Computed values

Pb2CGe (space group P-6m2) was studied in LDA (remark: doubtful), where its average Fermi velocity equals 4.767 10⁵ m/s.
Eu₂STe (space group P4/mmm) (+2% uniaxial strain along [001]) was studied in PBE, where its average Fermi velocity equals 1.264 10⁵ m/s, its maximum local spin moment equals 6.608 μB, its E(ε) − E(0) equals 3.153 meV/atom and its tension-positive uniaxial stress equals 1.862 GPa.
ZrRuN₂ (space group P-6m2) (on the lattice of ZrTiN2) was studied in TPSS (remark: doubtful), where its average Fermi velocity equals 2.576 10⁵ m/s.
Within PBEsol, L12 Ni₃Pd (space group Pm-3m) (spins ferromagnetic) (remark: doubtful) is found to have an average Fermi velocity of 2.468 10⁵ m/s.